Calculated properties

Calculations on the neutral Pt vacancy in trigonal PtRhSr$_{6}$ (No. 163) (32-site supercell) with TM yield a N(E) within ~0.4 eV of E$_{F}$ of 0.695 states/eV per atom.
Calculations on the (10-11) surface of rhombohedral In$_{2}$Au$_{4}$Sb (No. 166) (film thickness 6.2 Å) with DFT-r2SCAN yield a surface energy per unit area of 0.5 J/m².
Calculations on Ca incorporated on the La sublattice in orthorhombic GaIr$_{4}$La$_{2}$Si$_{3}$ (No. 21) (site fraction 1/6) with rev-vdW-DF2 (remark: doubtful: it includes the strain energy of another functional's geometry) yield a substitution energy E$_{sub}$ of 0.7 eV.
Calculations on the neutral In vacancy in cubic In$_{2}$Sc$_{6}$N (No. 225) (36-site supercell) with DFT-HSE06 yield a N(E) within ~0.4 eV of E$_{F}$ of 0.730 states/eV per atom.
With DFT-r2SCAN, we obtain for the (010) surface of Ti2VSi3 (Amm2) (9.3 Å film) a workfunction of 4.4 eV.
Calculations on the (100) surface of CuGaAl (P4/nmm) (4.1 Å film) with r2SCAN+D3(BJ) yield a surface energy per unit area of 1.4 J/m².
Calculations on the (100) surface of orthorhombic Sn$_{2}$AuNi (No. 59) (film thickness 5.8 Å) with SevenNet-l3i5 (machine-learned potential) yield a surface energy per unit area of 0.6 J/m².
Calculations on a film, in (010) orientation, of ScAsTe (slab thickness of about 8 Å, indexed in the ordered cell, As atoms nearest the surface replaced with P) with DFT (LDA) yield a workfunction of 4.6 eV.
Calculations on a sheet of ScInS3 (P21/m) (2 layers) with HSE06+D3 yield an EA of 4.1 eV.
With rVV10, we obtain for Cl incorporated on the Br sublattice in monoclinic C$_{2}$NH$_{8}$Br (No. 11) (site fraction 1/4) a theoretical widest DOS gap near the Fermi level E$_{F}$ of 4.720 eV and a theoretical highest occupied to lowest unoccupied eigenvalue gap of 4.720 eV.
With BEEF-vdW, we obtain for tetragonal Pt$_{2}$W$_{5}$Ta (No. 115) an atomic volume of 16 Å³ per atom.
With TM, we obtain for Sr incorporated on the Cs sublattice in tetragonal InCs$_{2}$F$_{5}$ (No. 123) (site fraction 1/8) (remark: doubtful: it includes the strain energy of another functional's geometry) a substitution energy E$_{sub}$ of -0.2 eV.
With DFT (LDA), we obtain for the (11-20) surface of ScAuSi (P-6m2) (4.2 Å film) a workfunction of 4.6 eV.
Calculations on Mg substituting for Hf in monoclinic HfO2 (P21/c) (25% Mg) with mBJ yield a theoretical widest DOS gap near the Fermi level E$_{F}$ of 2.419 eV and a theoretical highest occupied to lowest unoccupied eigenvalue gap of 0.196 eV. In the lab, undoped HfO2 (monoclinic, P21/c) shows a band gap of 5.8 eV.
With DFT-HSE06, we obtain for the (101) surface of tetragonal YMg$_{5}$ (No. 123) (film thickness 16.7 Å) (remark: doubtful) a N(E) within ~0.2 eV of E$_{F}$ of 0.550 states/eV per atom.
Calculations on cubic MnNa$_{2}$H$_{6}$ (No. 225) with PBEsol+DMFT yield a maximum dynamically screened moment of a d shell in the paramagnetic state of 3.238 μB and a maximum instantaneous local moment of a d shell of 3.395 μB.
Calculations on neutral O in an interstitial position in triclinic AlIn$_{5}$PSb$_{5}$ (No. 1) (36-atom host supercell, chemical potentials taken from the elemental phases) with DFT-PBEsol yield a formation energy of -2.2 eV.
With TASK, we obtain for a film, in (110) orientation, of TcSrO$_{3}$ (thickness ≈ 10 Å, indices referred to the ordered cell) a theoretical band gap E$_{g}$ of 0.9 eV.
Calculations on the (101) surface of tetragonal Ga$_{3}$NbTi$_{4}$ (No. 140) (film thickness 6.7 Å) with DFT-PBEsol yield a surface energy per unit area of 2.1 J/m².
With HSEsol, we obtain for the (100) surface of tetragonal SnCuAg$_{2}$Se$_{4}$ (No. 82) (film thickness 8.8 Å) a theoretical band gap E$_{g}$ of 0.0 eV.
Calculations on the (010) surface of AgF2 (Pbcn) (10.6 Å film) with DFT-r2SCAN yield a surface energy per unit area of 0.9 J/m².
With DFT-PBEsol, we obtain for Ga substituting for Ge in stannite Cu2ZnGeSe4 (I-42m) (1 in 4) a substitution energy E$_{sub}$ of -0.8 eV.
Calculations on the (010) surface of monoclinic SnAg$_{5}$ (No. 12) (film thickness 8.8 Å) with DFT-r2SCAN yield a mean nearest-neighbour distance of 2.814 angstrom, a film thickness measured between the outermost atomic centers of 7.098 angstrom and a minimum interatomic distance of 2.774 angstrom.
With DFT-r2SCAN, we obtain for S incorporated on the P sublattice (site 1 of 2) in monoclinic In$_{3}$PAs$_{2}$ (No. 6) (site fraction 1/4) (remark: doubtful) a substitution energy E$_{sub}$ of 0.0 eV.
Calculations on the (110) surface of tetragonal Al$_{2}$AgMn (No. 123) (film thickness 5.9 Å) with MS-B86bl yield a workfunction of 4.5 eV.
Calculations on orthorhombic Cr$_{3}$Ti$_{2}$TaP$_{3}$ (No. 38) with DFT-PBEsol yield a N(E) within ~0.4 eV of E$_{F}$ of 0.425 states/eV per atom, a Voigt–Reuss–Hill shear modulus of 146.5 GPa, a VRH Young's modulus of 364.6 GPa, a maximum zone-centre vibrational frequency of the computational cell of 463.7 cm-1, an energy of mixing ΔE$_{mix}$ (reference states: TaCrP and TiCrP, both in space group P-62m) of -25.90 meV/atom and a Poisson's ratio (Voigt–Reuss–Hill average) of 0.244.
With DFT-r2SCAN, we obtain for the (110) surface of SrAuAg (Pnma) (7.9 Å film) a surface energy per unit area of 0.8 J/m².
Calculations on the (100) surface of WRh3 (I4/mmm) (9.5 Å film) with SOGGA (remark: doubtful: it includes the strain energy of another functional's geometry) yield a surface energy per unit area of 3.3 J/m².
With AM05, we obtain for Mn incorporated on the Pt sublattice in tetragonal diplatinum silicide (No. 139) (site fraction 1/16) (remark: doubtful: it includes the strain energy of another functional's geometry) a substitution energy E$_{sub}$ of 0.9 eV.
Calculations on rhombohedral Sn$_{3}$Ag$_{2}$CuSb$_{3}$ (No. 146) with r2SCAN+rVV10 yield a B$_{0}$ of 67 GPa.
Calculations on the (100) surface of tetragonal ZnCu$_{3}$Ni$_{4}$ (No. 139) (film thickness 4.0 Å) with HISS (remark: doubtful) yield a N(E) within ~0.2 eV of E$_{F}$ of 0.269 states/eV per atom.
With SevenNet-l3i5 (machine-learned potential), we obtain for tetragonal Al$_{5}$Ru (No. 140) a C44 of 31.80 GPa and a Poisson's ratio (Voigt–Reuss–Hill average) of 0.374.